Simulation summary

crystal, theory, remark, result
Im-3m Nb(110)/Pnma ScAlO3(100), r2SCAN+rVV10, this method failed a lab check: work of separation, separation work 2.18 J m-2
P42/mnm IrO2(110)/I41/amd Mg2NF(001), r2SCAN+rVV10, this method failed a lab check: work of separation, separation work 1.77 J m-2
P-3m1 Pr2O2Se(0001)/Immm Sr2PdO3(001), r2SCAN+rVV10, -, separation work 1.15 J m-2; minimum interfacial distance 2.45 angstrom; dipole-induced potential shift at the interface 1.83 eV
Im-3m Cs(110) on Im-3m W(110), r2SCAN+rVV10, -, separation work 0.959 J m-2; minimum interfacial distance 3.41 angstrom; contact potential difference -2.89 eV